DFT results

Within rev-vdW-DF2, hexagonal Mn2AsP2 [P63/mmc] ((11-20)-plane biaxial strain: +0.75%) is found to have a lattice strain Δd/d_0 of the (11-20) planes of -0.562 %.

Within PBE, GaAlN2 [P3m1] (+1.5% biaxial strain in the (11-20) plane) is found to have a lattice strain Δd/d_0 of the (11-20) planes of -0.812 %.